SrC₂N₂Se₂ in C2/c, No. 15, -2.4% uniaxial deformation along [001] | GGA-PBEsol (remark: doubtful) | conduction-band effective mass 1.46 mₑ